Calculated properties

formula & symmetry & system & functional & result & measured \\
\hline
BaMgSn2Se6 & C2/m & - & r²SCAN & ρ 5.04 g/cm^3; energy above the convex hull of competing phases 113 meV atom⁻¹; atomisation energy per atom 3.48 eV per atom & - \\
monoclinic O2 Sn3 & P2$_1$, #4 & - & r²SCAN+rVV10 & ρ 6.16 g/cm^3; atomisation energy per atom 4.32 eV per atom; total DOS at the Fermi energy 0.007 per eV per atom & - \\
PdScAlTe5 & P3m1 & no spin & r²SCAN+rVV10 & ρ 5.87 g/cm^3; atomisation energy per atom 3.83 eV per atom; total DOS at the Fermi energy 0.271 per eV per atom & - \\
hexagonal S19 Sc12 Sr1 & P6$_3$/mmc, #194 & - & r²SCAN & ρ 2.85 g/cm^3; energy above the convex hull of competing phases 111 meV atom⁻¹; atomisation energy per atom 5.43 eV per atom & - \\
monoclinic C3 In5 & C2, #5 & - & r²SCAN & ρ 6.13 g/cm^3; atomisation energy per atom 4.33 eV per atom; total DOS at the Fermi energy 0.28 per eV per atom & - \\
NiSn2O5 & Pm & - & r²SCAN+U+rVV10 & ρ 6.88 g/cm^3; energy above the convex hull of competing phases 30 meV atom⁻¹ & - \\
monoclinic Cl1 F3 Tc1 & P2$_1$/c, #14 & - & r²SCAN+rVV10 & ρ 3.91 g/cm^3; energy above the convex hull of competing phases 36 meV atom⁻¹; atomisation energy per atom 4.14 eV per atom & - \\
cubic Ba1 In3 Mn1 & Pm$\bar{3}$m, #221 & - & r²SCAN & ρ 6.27 g/cm^3; energy above the convex hull of competing phases 132 meV atom⁻¹; atomisation energy per atom 2.81 eV per atom; total DOS at the Fermi energy 0.11 per eV per atom & - \\
tetragonal Au4 Mn1 Sc1 & P4/mmm, #123 & - & r²SCAN & ρ 13.94 g/cm^3; energy above the convex hull of competing phases 18 meV atom⁻¹; atomisation energy per atom 4.06 eV per atom; total DOS at the Fermi energy 0.35 per eV per atom & - \\
tetragonal O1 Sn2 & P4$_2$/mcm, #132 & - & r²SCAN+rVV10 & ρ 6.89 g/cm^3; energy above the convex hull of competing phases 207 meV atom⁻¹; atomisation energy per atom 4.03 eV per atom; total DOS at the Fermi energy 0.24 per eV per atom & - \\
rhombohedral Sb1 Sn1 Te1 & R$\bar{3}$m, #166 & - & r²SCAN+rVV10 & ρ 6.22 g/cm^3; energy above the convex hull of competing phases 14 meV atom⁻¹; atomisation energy per atom 3.10 eV per atom; total DOS at the Fermi energy 0.04 per eV per atom & - \\
ScHg2Sn & I4/mmm & - & r²SCAN+rVV10 & ρ 10.70 g/cm^3; atomisation energy per atom 2.61 eV per atom; total DOS at the Fermi energy 0.47 per eV per atom & - \\
trigonal Mg1 Sb2 Si1 Te6 & P$\bar{3}$, #147 & - & r²SCAN+rVV10 & ρ 5.74 g/cm^3; energy above the convex hull of competing phases 59 meV atom⁻¹; atomisation energy per atom 2.98 eV per atom; total DOS at the Fermi energy 0.58 per eV per atom & - \\
antiperovskite La$_3$AlC & - & - & SCAN & ρ 5.37 g/cm^3; total DOS at the Fermi energy 0.63 per eV per atom & - \\
tetragonal Be1 Cu1 O2 & P4$_2$/mmc, #131 & - & r²SCAN+U & ρ 4.98 g/cm^3; energy above the convex hull of competing phases 30 meV atom⁻¹ & - \\
hexagonal C3 Mn1 Ti4 & P6$_3$/mmc, #194 & - & r²SCAN & ρ 4.87 g/cm^3; energy above the convex hull of competing phases 61 meV atom⁻¹; atomisation energy per atom 6.37 eV per atom; total DOS at the Fermi energy 0.41 per eV per atom & - \\
rhombohedral scandium(III) sulfide & R$\bar{3}$, #148 & - & r²SCAN & ρ 2.84 g/cm^3; energy above the convex hull of competing phases 22 meV atom⁻¹; atomisation energy per atom 5.54 eV per atom & Sc2S3 (Fddd): density = 2.917 g/cm³ (x-ray), cohesive energy = 5.71 eV per atom (heats of formation) \\
trigonal Ga2 N4 Zn1 Zr1 & P3m1, #156 & without spin polarization & r²SCAN & ρ 6.17 g/cm^3; atomisation energy per atom 4.87 eV per atom & - \\
Ru2P2S & C2/m & - & r²SCAN+rVV10 & ρ 6.69 g/cm^3; energy above the convex hull of competing phases 268 meV atom⁻¹; atomisation energy per atom 5.18 eV per atom; total DOS at the Fermi energy 0.46 per eV per atom & - \\
TaF & P42/m & - & r²SCAN & ρ 10.03 g/cm^3; energy above the convex hull of competing phases 259 meV atom⁻¹; atomisation energy per atom 6.25 eV per atom; total DOS at the Fermi energy 0.33 per eV per atom & - \\
monoclinic Ni1 O4 Sr3 & C2/m, #12 & without spin polarization & r²SCAN+U & ρ 5.39 g/cm^3 & - \\
Ir2Zn3Sn5 & P4/mmm & - & r²SCAN & ρ 9.69 g/cm^3; energy above the convex hull of competing phases 262 meV atom⁻¹; atomisation energy per atom 3.44 eV per atom; total DOS at the Fermi energy 0.61 per eV per atom & - \\
MnCrF7 & C2 & - & r²SCAN+U+rVV10 & ρ 3.97 g/cm^3; energy above the convex hull of competing phases 1 meV atom⁻¹ & - \\
monoclinic Cu1 Fe1 O4 Y1 & P2/m, #10 & - & r²SCAN+U & ρ 5.24 g/cm^3; energy above the convex hull of competing phases 54 meV atom⁻¹ & - \\
rhombohedral Fe1 Ti2 W13 & R$\bar{3}$m, #166 & - & r²SCAN & ρ 16.89 g/cm^3; energy above the convex hull of competing phases 75 meV atom⁻¹; atomisation energy per atom 7.35 eV per atom; total DOS at the Fermi energy 0.59 per eV per atom & - \\
monoclinic Mo1 N5 Ta2 & C2, #5 & - & r²SCAN & ρ 8.82 g/cm^3; energy above the convex hull of competing phases 103 meV atom⁻¹; atomisation energy per atom 6.60 eV per atom & - \\
orthorhombic Bi1 Lu1 O6 Sn1 & Pna2$_1$, #33 & - & r²SCAN+rVV10 & ρ 8.74 g/cm^3; atomisation energy per atom 5.21 eV per atom & - \\